Within PBEsol, Co2CaO6 (P-31m) (+1.5% uniaxial strain parallel to [11-20]) is found to have a volume of 11.1 Å³ per atom. Zn3CdS4 (Amm2) (biaxial ε_∥ = +0.8%, (001) plane) was studied in MS1, where its volume equals 21.4 Å³ per atom. Sc2CuAgSe4 (I-42m) (+0.75% uniaxial strain parallel to [001]) was studied in PBEsol, where its volume equals 25.0 Å³ per atom. Within AM05, AlLiRb2F6 (P-3m1) is found to have a volume of 15.4 Å³ per atom.